{"compound": "(0001) surface of ruthenium with all fcc hollow sites occupied by hydrogen atoms", "system": "reaction HfCp(NMe2)3 → Hf(NMe2)3* + C5H5* (HfCp(NMe2)3 = (cyclopentadienyl)tris(dimethylamido)hafnium), 1.01 nm² surface unit cell", "method": "r²SCAN+rVV10", "remark": "crowded by its periodic images", "Hf-C distance at the transition state (a bond that the reaction breaks, shortest of 5) [Å]": 2.76, "Hf-C distance at the transition state (a bond that the reaction breaks, longest of 5) [Å]": 4.78, "lower bound on the transition state's imaginary frequency [cm-1]": 28}
{"compound": "bare W(110)", "system": "reaction Hf(MeCp)2Me(OMe) → Hf(MeCp)2(OMe)* + Me* (Hf(MeCp)2Me(OMe) = methoxo(methyl)bis(methylcyclopentadienyl)hafnium), 1.13 nm² cell", "method": "r²SCAN+rVV10", "remark": "crowded by its periodic images; the saddle may be that of another motion", "Hf-C distance at the transition state (a bond that the reaction breaks) [Å]": 2.67, "lower bound on the transition state's imaginary frequency [cm-1]": 50}
{"compound": "clean copper (111) surface", "system": "reaction HfCp(NMe2)3 → Hf(NMe2)3* + C5H5* (HfCp(NMe2)3 = (cyclopentadienyl)tris(dimethylamido)hafnium), 0.88 nm² surface unit cell", "method": "r²SCAN+rVV10", "remark": "crowded by its periodic images", "Hf-C distance at the transition state (a bond that the reaction breaks, shortest of 5) [Å]": 2.64, "Hf-C distance at the transition state (a bond that the reaction breaks, longest of 5) [Å]": 3.20, "lower bound on the transition state's imaginary frequency [cm-1]": 64}